At the r2SCAN+rVV10 level, Bi3S6Si (space group Cmc21) shows a mean Bader basin volume (Bi) of 23.5 Å³, a mean Bader basin volume (Si) of 6.2 Å³ and a mean Bader basin volume (S) of 28.4 Å³.